1. Ca1 Ge3 Zn4 in P4/mmm, No. 123, Al on the Ge site (AlGe) (5-fold site), substitution level 1/12: HSE06 substitution energy 0.12 eV
2. B3 Si1 in Imma, No. 74, S on the B site (SB) (site 2 of 4), substitution level 1/48: PBEsol substitution energy 4.02 eV
3. Cu2 Sr2 Zn1 in C2/m, No. 12, Li on the Cu site (LiCu), substitution level 1/14: AM05 (remark: doubtful: it includes the strain energy of another functional's geometry) substitution energy 0.07 eV
4. Al1 As1 In3 N3 in Pm, No. 6, C on the As site (CAs), substitution level 1/4: HSE06 substitution energy 0.88 eV
5. CaSnF6 in Fm-3m, Ga substituting for Sn, 1 in 4: PBEsol substitution energy 3.14 eV
6. stannite Cu2ZnGeS4 in I-42m, No. 121, In on the Ge site (InGe), substitution level 1/5: r2SCAN+rVV10 substitution energy -0.47 eV
7. C2 N4 Ta3 W3 in P3m1, No. 156, O on the N site (ON) (site 3 of 4), substitution level 1/16: r2SCAN+rVV10 substitution energy 0.16 eV
8. Si3 Sn2 in I-4m2, No. 119, Ge on the Sn site (GeSn) (site 2 of 3), substitution level 1/12: PBEsol substitution energy -0.21 eV
9. Bi5 Sb1 Se2 Te7 in P1, No. 1, Br on the Se site (BrSe) (next to 6 Bi), substitution level 1/4: LDA (remark: doubtful: it includes the strain energy of another functional's geometry) substitution energy -0.28 eV
10. LiNbO3-type ZnSnO3 in R3c, No. 161, Ni on the Sn site (NiSn), substitution level 1/8: PBEsol substitution energy 4.14 eV
11. TiAl3-type Pd3In, Be on the Pd site (BePd) (site 2 of 2), substitution level 1/24: TM (remark: doubtful: it includes the strain energy of another functional's geometry) substitution energy 0.71 eV
12. Zr5Ga2Sb in Fmmm, Sn substituting for Sb, 1 in 4: HSE06 substitution energy 0.84 eV